DFT results

Within RPBE//rev-vdW-DF2, H2* dissociation to 2 H* on SiCl/Mo(321) at a coverage of 5.4 SiCl/nm² (slab cell with a surface area of 1.11 nm²) (remark: an adsorbed state may be short-lived; the layer is metastable) is found to have a reverse activation energy relative to the separately adsorbed products of 0.99 eV.